First-principles data

formula; symmetry; case; method; remark; result
ZrN; Fm-3m; compressive loading in the [111] direction, uniaxial stress state; DFT (r2SCAN); -; "transverse strain ε⊥ orthogonal to [1-10] and the load under an applied compressive strain of 0.8% 0.2 %; transverse strain ε⊥ orthogonal to [1-10] and the load under an applied compressive strain of 2% 0.6 %; transverse strain ε⊥ orthogonal to [1-10] and the load under an applied compressive strain of 4% 1.2 %; transverse strain ε⊥ orthogonal to [1-10] and the load under an applied compressive strain of 6% 1.8 %; transverse strain ε⊥ orthogonal to [1-10] and the load under an applied compressive strain of 8% 2.4 %; transverse strain ε⊥ orthogonal to [1-10] and the load under an applied compressive strain of 10% 3.2 %"
amorphous indium gallium oxide with an atomic In:Ga ratio of 1:2; -; "Ga atom (bonded to 4 O and 1 H; to 4 O without the defect; 1.78 Å from the defect) at interstitial H (charge -1; as H on metal; nearest metals Ga at 1.6 Å, Ga at 1.8 Å, Ga at 2.9 Å, Ga at 3.1 Å and In at 3.2 Å)"; DFT (r2SCAN); "not checked against measurements; a learned potential made the glass; usually not the lowest form at this charge; includes a lasting rearrangement of the glass; without the cell's charged background, about 0.2 eV higher per unit of positive charge; with the core hole its sign may differ"; "Ga 1s XPS binding energy shift (initial-state approximation) referenced to the mean of all Ga sites in the defect-free film 0.26 eV; ΔEB(Ga 1s, initial state) with respect to the same site in the defect-free cell -0.21 eV"
free-standing rutile (P42/mnm) TiO2(110) slab with 6 cation layers; -; 2×1, bare, 2 Sm for Ti and 1 O vacancy per cell (38 Å²), dopants in the cation layer just beneath the outermost one; r²SCAN on r²SCAN+rVV10 geometries; the same calculation in r2SCAN+rVV10 missed its lab check; energy of segregation from the centre of the film (negative if favourable) -0.206 eV per Sm
amorphous SiO2 with 4.1 OH/nm²; -; "band of the C-C stretch of CH3 bonded to C (mixed with the rock of CH3 bonded to C; one mode per cell) at the reacting site before the step O-H* + O-Ru(EtCp)* → (O)2Ru* + EtCpH (earlier: Ru(EtCp)(dmpd) binds at O-H and loses dmpd as Hdmpd; dmpd = 2,4-dimethylpentadienyl), in-plane cell area of 1.5 nm²"; r²SCAN+rVV10; "such values missed their lab check in r2SCAN+rVV10; one small patch, and a learned potential made the glass"; "wave number (harmonic) 989 cm-1; vibrational wavenumber in the harmonic approximation with hydrogen exchanged for deuterium 771 cm-1"
the reactant complex of the gas-phase insertion TaBr5 + SiHCl → Ta(SiHBrCl)Br4; -; singlet; r²SCAN-D4//ωB97X-D3(BJ); not checked against measurements; enthalpy relative to the separated reactants at 298 K -110.9 kJ mol⁻¹
zinc-blende GaAs; F-43m; O on As's site next to interstitial H, net spin 1 μB at charge +1 and 0 μB at charge 0, in a metastable form at charge 0; DFT (r2SCAN); "one charge is never the lowest (negative U); it has rearranged away from the named sites; one vibration describes it poorly; such values missed their lab check"; "effective phonon energy ħΩ in charge state +1, along the +1/0 configuration coordinate 13 meV; S (q = 0, from the q = +1 geometry) 39; effective phonon energy ħΩ in charge state 0, along the +1/0 configuration coordinate 13 meV; emission FWHM at 0 K for electron capture in charge state +1 0.09 eV"
clean α-Al2O3(0001); -; "surface Al atom (bonded to 3 O, and to Cl of the adsorbate; 0.3 Å above the adsorbate-free surface's top heavy atom) beside intact adsorbed SiH3Cl, adsorbed at an areal density of 0.73/nm²"; PBEsol ΔSCF on r²SCAN+rVV10 geometries; "its lab check passed, but had no case like this; partly dissociated, with a bond stretched by over 18%; its calibration, in a metal, may not carry over; at best metastable, as a reacted form is lower; a bond of the surface opens"; Al 2p3/2 binding energy (referenced to the vacuum level of the adsorbate-free surface, calibrated to one measured line) 78.29 eV
amorphous TeO2; -; reaction Te-O + H2O → Te-OH + H-O of one molecule with one Te-O bond, at the bond with the lowest transition state found; PBE0-D3(BJ) on r²SCAN+rVV10 geometries; "barely checked against measurements; a learned potential made the glass; probably about 0.2 eV too low, to judge by coupled cluster on molecules; the molecule may have easier ways to react; a higher saddle may lie on the way; includes the molecule's move from another atom, where it may react more easily"; reaction barrier measured from the molecule's most stable state beside the bond 0.67 eV
MoCl5* + B* → MoCl4* + BCl* on Mo(321) (16.2 B/nm² precoverage); -; in-plane cell area 1.11 nm²; r²SCAN+rVV10//rev-vdW-DF2; "the same calculation in rev-vdW-DF2 missed its lab check on clean surfaces' barriers; the search may have missed a lower arrangement of the layer; the clean surface was searched harder than the layer"; change in apparent activation energy relative to the clean surface, both measured from the gas phase 3.06 eV
(010) β-Ga2O3 hydroxylated to 5.8 bridging and 5.8 terminal OH/nm²; -; "W atom (in F5W; bonded to 5 F, and to O of the surface) of the adsorbed product of the step O-H* + WF6 → O-WF5* + HF, adsorbed at an areal density of 0.73/nm²"; r²SCAN on r²SCAN+rVV10 geometries; "the product may have lower forms; less sure, as electrons probably drifted into a level that the hole pulls down"; "Bader charge of W with the core hole (hole charge included) 3.16 e; adsorbate's uptake of Bader electrons in response to core ionisation (overstates the charge transfer) 0.58"
O vacancy near the interface of SiO2 on the polar faces of 4H-SiC; -; 3.5 Å into the amorphous SiO2 from interface 1, the Si face, (0001), of 4H-SiC against SiO2, total charge 0, reaction: Si-Si + a free H atom → Si• + H-Si, or a bridge of H; r²SCAN + harmonic transition-state theory; "one path at one site in one model; the products have a lower arrangement; only H's modes are counted; no tunnelling; not checked against measurements"; "H/D KIE for the reverse step at 125 °C 3.9; H/D KIE for the reverse step at 400 °C 2.2"
amorphous indium zinc oxide with an atomic In:Zn ratio of 5:1; -; O atom (neighbours In at 2.10 Å (which has 5 O), In at 2.11 Å (6 O), In at 2.15 Å (5 O)), undefected host, quenched structure no. 7, broadening width 1 eV, energies corrected to reproduce the experimental peak in ZnO; r²SCAN with half a core hole; "such values missed their lab check; a learned potential made the glass"; "onset energy of the oxygen K-edge NEXAFS spectrum at the 0.25 Mb level 530.85 eV; O K-edge XAS centroid (528–548 eV) 538.36 eV; location of the 1st of 4 maxima in the O K-edge absorption cross-section 533.0 eV; energy of the 2nd of 4 peaks in the O K-edge XANES 537.8 eV; O K-edge absorption peak energy (3rd of 4 peaks) 543.8 eV; photon energy of the 4th of 4 absorption maxima at the oxygen K edge 546.8 eV"
bare TiSi2 (001) substrate (C54 phase); -; "surface Ti atom (bonded to 7 Si, and to O and C of the adsorbate; level with the adsorbate-free surface's top heavy atom) beside intact adsorbed COS, adsorbed at an areal density of 0.64/nm²"; PBEsol ΔSCF on r²SCAN+rVV10 geometries; "its lab check passed, but had no case like this; the thin slab distorts; the surface is metastable, as it has a lower form; partly dissociated, with a bond stretched by over 18%"; XPS chemical shift of Ti 2p3/2 from the substrate component 0.62 eV
amorphous gallium zinc oxide with an atomic Ga:Zn ratio of 1:5; -; "Zn atom (bonded to 5 O; to 4 O without the defect; 2.35 Å from the defect) at interstitial H (charge -1; as a hydroxyl; nearest metals Zn at 2.3 Å, Zn at 2.3 Å, Zn at 2.4 Å, Zn at 2.4 Å and Zn at 2.5 Å)"; DFT (r2SCAN); "such values missed their lab check; a learned potential made the glass; it may ionize in a larger cell; metals trap two of the electrons, and in HSE06 such forms are almost never as stable as charge +1; includes a lasting rearrangement of the glass"; "C_Q(⁶⁷Zn) 12.2 MHz; ηQ 0.70"
TiTaN2; I41/amd; interstitial Cr, an ordered alloy; optB86b-vdW on r²SCAN geometries; not checked against measurements; solution energy of Cr relative to bulk Cr 6.21 eV
SiO2 film on Si3N4; -; "O atom (bonded to 2 Si at 1.63 to 1.70 Å with an angle of 132°; 1.6 Å from the defect's centre; 0.7 Å into the amorphous Si3N4 from the interface) at a regular Si atom (as a self-trapping site) (charge -2; 1.0 Å into the amorphous Si3N4 from the interface) in a stack"; PBEsol ΔSCF on HSE06 geometries; "atoms' shifts narrowly missed their lab check; one small model of the interface; a lower structure may be missing"; "O 1s BE shift vs. the same atom without the defect -1.77 eV; O 1s core-level shift in the initial-state approximation, with respect to the same atom in the absence of the defect -1.64 eV; final-state contribution to the O 1s core-level shift relative to the same atom without the defect -0.13 eV"